Crystal	Symmetry	Functional	ΔHf [eV atom⁻¹]	experiment
Zr24IrO47	P1	DFT-PBEsol	-3.39	-
SnTe	Pnma	DFT-r2SCAN	-0.24	SnTe (Fm-3m): formation enthalpy -61.9 kJ/mol, or -0.321 eV/atom (298.15 K)
Sr₃Hg₁₂TeS₁₄	C2	r2SCAN+rVV10	-0.65	-
ordered Mg₀.₂Zn₀.₈S	Pmn2₁	DFT-r2SCAN	-1.09	-
Th₁₃O₁₄Te₁₂	I4/mmm	r2SCAN+rVV10	-3.03	-
Mn17Ge3As4	P4mm	DFT-r2SCAN	-0.20	-
Tl₂Ba₅Mn₅(SO₄)₁₂	P2	r2SCAN+U	-2.04	-
MgTe₂O₅	Pbcn	r2SCAN+rVV10	-1.66	-